First-principles data

When monoclinic Li3Pa2RhSe6 (space group C2/m) is calculated with r²SCAN, the states at Fermi level with spin-orbit coupling is 0.37 per eV per atom. We ran r²SCAN on cubic CuGeIrRh (space group F-43m) and found that its absorption of a small sphere in water (400 to 700 nm) is 17 μm²/μm³ and its absorption of a small sphere in water (700 to 1350 nm) is 5.6 μm²/μm³.